Computed values

At the TASK level, hydrogen interstitial near the interface between orthorhombic HfO2(100) and amorphous SiO2 (d = 6.4 Å from interface 1 into a-SiO2, bonding: 1 O (q = +1), 1 Si (q = -1)) (remark: one site in one model; its depth differs with its charge; the same calculation in HSE06 missed its lab check) shows a transition level above valence band of orthorhombic HfO2 (+1/-1) of 3.57 eV.
According to rev-vdW-DF2//r2SCAN+rVV10, Br-covered Ir(100) at a coverage of 6.8 Br atoms/nm², starting from the clean surface (surface unit cell of 1.18 nm²) (remark: r2SCAN+rVV10 missed its lab check on level shifts) has a work function of 5.08 eV and a change in work function from the unmodified surface of -0.72 eV.
According to r2SCAN, a Si vacancy near the interface of HfO2/SiO2 on Si(110) (6.5 Å into the Si from interface 1, the upper (110) face of Si against SiO2, at a site bonded to 4 Si) (remark: one site in one model; a nearby site is lower; a lower state of another sort isn't counted; a broken-symmetry spin state; the same calculation in HSE06 missed its lab check) has a transition level above valence band of Si (+1/0) of 0.01 eV and a transition level above valence band of Si (0/-1) of 0.54 eV.
At the r2SCAN+rVV10 level, the ligand transfer F* + HfCl4 → Cl* + HfFCl3, which hands Cl to a top Zn atom (originally bonded to 4 F and 1 O) on F-terminated wurtzite ZnO(10-10) with 11.9 F/nm² (surface unit cell of 1.34 nm²) (remark: the saddle may be that of another motion; the surface is metastable, as it has a lower form) shows a Bader charge of the reacting F atom at the transition state of -0.79 e, a Bader charge of the reacting Hf atom at the transition state of 2.55 e and a Bader charge of the reacting Cl atom at the transition state of -0.61 e.
At the HSE06 level, the As–P complex (As_{N}–P_{N}) in wurtzite GaN (charge +1, spin 1/2, about C1 symmetry, nucleus: Ga with 3 N at 1.92 to 1.93 Å and 1 As at 2.29 Å, 2.29 Å from the atom with the most spin, the lower in isotropic coupling's size of 2 such) (remark: the isotropic part lacks core polarization) shows a principal ⁶⁹Ga hyperfine value (smallest in size) of -28.3 MHz, a principal ⁶⁹Ga hyperfine value (middle in size) of -29.4 MHz and a principal ⁶⁹Ga hyperfine value (largest in size) of -32.7 MHz.
According to DD-PBE0 on HSE06 geometries, the F–H complex (F_{O}–H_{i}) in theta-Al2O3 (charge +1, spin 1/2, on the O site with 3 Al at a mean 1.83 Å, about C1 symmetry, nucleus: O with 4 Al at 1.82 to 2.02 Å, 2.3 Å from the atom with the most spin) (remark: this charge is never the stable one) has an isotropic ¹⁷O hyperfine coupling a of -16.7 MHz, an axial ¹⁷O hyperfine coupling b (A∥ = a + 2b) of -3.87 MHz, a quadrupole coupling eQVzz/h of ¹⁷O of -1.07 MHz and a net spin on the atom (in its Voronoi cell) of 0.021 electrons.
At the r2SCAN level, the Cl–P complex (Cl_{Te}–P_{Te}) in cubic ZnTe (charge 0, Cs symmetry, local vibrational mode: the 6th highest of 9, mostly of atoms other than the defect's P and Cl, in a phonon gap) (remark: its lab check passed, but had no case like this) shows a harmonic wavenumber of 150 cm-1 and a harmonic wavenumber (³⁷Cl in place of ³⁵Cl at the defect's Cl) of 150 cm-1.
At the r2SCAN+rVV10 level, the etch step (*Ge)3GeBr + H2O(g) → (*Ge)3Ge(OH) + HBr(g) (H2O replacing Br) on Br-terminated Ge(111) with one Br per top-layer Ge atom (surface unit cell of 1.25 nm²) (remark: this method missed its lab check on barriers) shows an activation barrier (from the adsorbed state) of 1.28 eV, a transition-state energy (relative to the separated reactants) of 1.12 eV, a reverse barrier (from the adsorbed products) of 0.77 eV and an overall barrier (largest rise from any state to a later one, desorption included) of 1.28 eV.